Simulation summary

As1 Te1 Ti1 (011) in No. 71 was studied in r2SCAN meta-GGA, where its E_vac − E_F equals 4.98 eV. Within r2SCAN meta-GGA, Cr1 Ge1 O4 (100) in No. 109 is found to have an E_vac − E_F of 6.22 eV. Ca4 In2 N1 (100) in No. 141 was studied in r2SCAN meta-GGA, where its E_vac − E_F equals 3.00 eV. The (102) surface of BaLaO in P4/nmm was studied in r2SCAN+rVV10, where its E_vac − E_F equals 2.53 eV. Within r2SCAN meta-GGA, Ni5 Rh4 (100) in No. 139 is found to have an E_vac − E_F of 4.49 eV. The (011) surface of B19 WIr in Pmma was studied in r2SCAN meta-GGA, where its E_vac − E_F equals 4.75 eV. Within r2SCAN meta-GGA, Ag3 Au3 In1 (0001) in No. 176 is found to have an E_vac − E_F of 4.72 eV. Experiment gives Sn (phase not stated) a work function of 4.4 eV (value at 0 K). Within r2SCAN meta-GGA, simple hexagonal elemental tin (0001) is found to have an E_vac − E_F of 4.20 eV. Within r2SCAN meta-GGA, the (131) surface of ScCu4Al in Cmmm is found to have an E_vac − E_F of 4.25 eV. Within r2SCAN meta-GGA, Bi1 Zr1 (010) in No. 63 is found to have an E_vac − E_F of 4.33 eV. Within r2SCAN+rVV10, the (0001) surface of Pt2Te3 in R-3m is found to have an E_vac − E_F of 4.67 eV. Experimentally, TiN (Fm-3m) has a work function of 4.7 eV. The (100) surface of rock-salt TiN in Fm-3m was studied in r2SCAN+rVV10, where its E_vac − E_F equals 2.81 eV. Al1 Cu1 Pt2 (101) in No. 123 was studied in r2SCAN meta-GGA, where its E_vac − E_F equals 4.68 eV. Er1 Fe9 Ti2 (112̄6) in No. 166 was studied in r2SCAN meta-GGA, where its E_vac − E_F equals 4.01 eV. Within r2SCAN meta-GGA, Li1 Sb1 Zr1 (112) in No. 129 is found to have an E_vac − E_F of 3.38 eV. As measured, the (110) surface of Ta (Im-3m) has a work function of 4.8 eV (bcc, single crystal, (110) face, thermionic emission). Within r2SCAN+rVV10, the (110) surface of Ta in Im-3m is found to have an E_vac − E_F of 4.95 eV. Mg7 Tl5 (112) in No. 65 was studied in r2SCAN+rVV10, where its E_vac − E_F equals 3.83 eV. Within r2SCAN meta-GGA, Ga5 La2 Zn3 (120) in No. 72 is found to have an E_vac − E_F of 3.83 eV. C3 Ti5 V1 (001) in No. 12 was studied in r2SCAN meta-GGA, where its E_vac − E_F equals 4.54 eV. As3 Sr1 Th2 (105) in No. 71 was studied in r2SCAN+rVV10, where its E_vac − E_F equals 2.94 eV. Ir1 Si1 Zr1 (013) in No. 62 was studied in r2SCAN meta-GGA, where its E_vac − E_F equals 4.14 eV. Within r2SCAN+rVV10, Ge1 Sb1 Se1 Te2 (150) in No. 36 is found to have an E_vac − E_F of 4.98 eV. Within r2SCAN meta-GGA, Ca1 Cu2 Ge2 (102) in No. 139 is found to have an E_vac − E_F of 3.59 eV. Within GGA-PBEsol, vanadium digermanide (112̄1) in No. 180 is found to have an E_vac − E_F of 4.38 eV.